DFT results

- AlScLa₂Se₆ (Fm3̄m, cubic): PET-OMat-S (machine-learned potential) volume 25.4 Å^3/atom
- HgSr₂Ge (P4/mmm, tetragonal), P4/mmm configuration, 33% heteroatomic pairs: PBEsol volume 28.8 Å^3/atom